First-principles data

compound; space group; functional; magnetic moment [μB per atom]
BaCa2Pt3; Cmcm, #63; r2SCAN+rVV10; 0.0
Cd2P2O7; C2/m; r2SCAN+rVV10; 0.0
CsSnF3; R3m, #160; r2SCAN+rVV10; 0.0
Zn2Th5As2N6; P-3m1, #164; r2SCAN; 0.0